Compound & Space group & Functional & Remark & Enthalpy of formation [eV atom⁻¹] \\
\hline
rhombohedral Mo3ZrSe8 & R-3m, rhombohedral & rev-vdW-DF2 & - & -0.6 \\
orthorhombic Al4Pt9Cu3 & Amm2, orthorhombic & SevenNet-l3i5 (machine-learned potential) & - & -0.7 \\
SrMoS3 & Pm-3m & DFT (PBEsol) & - & -1.0 \\
trigonal HfFr2Cl6 & P-3m1, trigonal & SG4 & - & -2.0 \\
trigonal Hg6Se5Te & P-3m1, trigonal & DFT (PBEsol) & - & -0.1 \\
tetragonal OsBa2N2 & I4/mmm, tetragonal & r2SCAN meta-GGA & doubtful: it includes the strain energy of another functional's geometry & -0.6 \\
monoclinic Hg2PdTl2Cl8 & C2/m, monoclinic & rVV10 & - & -0.9 \\
Mn2Ir3Ge & P63/mmc & DFT-LDA & not the ground state; doubtful: it includes the strain energy of another functional's geometry & 0.3 \\
NdBiO2Te & P21/m & MACE-MPA-0 (machine-learned potential) & - & -2.0 \\
rhombohedral Al2Cr5CN2 & R-3m, rhombohedral & MACE-MPA-0 (machine-learned potential) & not the ground state & -0.3 \\
monoclinic SiGe2P4 & P21/m, monoclinic & DFT-LDA & doubtful: it includes the strain energy of another functional's geometry & 0.3 \\
Mo3Se4 & R-3m & optB86b-vdW & not the ground state; doubtful: it includes the strain energy of another functional's geometry & 0.2 \\
CdGa2SiO6 & R3 & DFT (PBEsol) & - & -1.9 \\
Zr5NbSi4 & P4/m & PET-OMAD-S (machine-learned potential) & - & -0.9 \\
orthorhombic CdCu2GeS4 & Ama2, orthorhombic & MACE-MPA-0 (machine-learned potential) & - & -0.3 \\
cubic Al4NiCo3 & Im-3m, cubic & DFT (PBEsol) & - & -0.6 \\